When PtAl5 [P-3m1] is calculated with EAM (force field) (remark: doubtful: it relaxed to a cell whose proportions differ from the given one's by over 8%), the elastic tensor component C44 is 33.20 GPa, the isotropic Poisson ratio (VRH) is 0.328, the polycrystalline longitudinal sound velocity is 4.967 km/s, the polycrystalline transverse sound velocity is 2.511 km/s and the Debye temperature from elastic constants is 333.0 K.